Simulation summary

We ran r²SCAN on Zn_Si at the (131) twin boundary in C54 TiSi₂ (substituting for Si 0.4 Å from the boundary plane, one solute atom per 0.73 nm², with a the shortest axis and c the longest) (remark: not checked against measurements) and found that its segregation energy from a substitutional site in bulk TiSi2 (negative if bound) is -0.46 eV.

We ran r2SCAN+rVV10 on P substituting for Si at the coincidence interface of C54 TiSi₂(001) with two sheets of graphene (substituting for Si 1.9 Å from the interface plane, one solute atom per 0.59 nm², matched at 1:4 surface cells, rotated by 0.1°, graphene strained by -2.8% and -3.4%, with a the shortest axis and c the longest) (remark: not checked against measurements; an idealized interface, with no sites tried inside the graphene) and found that its segregation energy from a substitutional site in bulk TiSi2 (negative if bound) is -0.24 eV.